Calculated properties

| Compound | Space group | Case | Functional | Remark | ¹⁷⁷Hf Fermi contact hyperfine interaction [MHz] | ¹⁷⁷Hf anisotropic hyperfine parameter b (A∥ = a + 2b) [MHz] |
|---|---|---|---|---|---|---|
| monoclinic HfO2 | P21/c | La on Hf's site next to interstitial Li, charge +1, spin 1/2, about C1 symmetry, nucleus: Hf with 7 O at 1.99 to 2.26 Å, 2.23 Å from the atom with the most spin | hybrid DFT (HSE06) | the isotropic part lacks core polarization | -20.1 | -0.83 |